Computed values

* splitting of surface-bound N2H4 into 2 surface-bound NH2 fragments on the (0001) face of ruthenium already carrying 2.9 CH2CHCH2 per square nanometer, 1.02 nm² of surface per periodic cell: RPBE//rev-vdW-DF2 (remark: not checked against measurements) ΔEr (each adsorbed species calculated separately) -1.73 eV
* the reaction SiHCl3* → SiHCl2* + Cl* on Si-terminated PtSi(011) (axes b < a < c) precovered with 15.8 Si per nm², 1.58 nm² cell: optB88-vdW//rev-vdW-DF2 (remark: not checked against measurements; the surface itself rearranges; the layer rearranges into a lower form than its reference; the layer rearranges into a higher form than its reference, and a lower one may exist; the search may have missed a lower arrangement of the layer) ΔEr (each adsorbed species calculated separately) -1.31 eV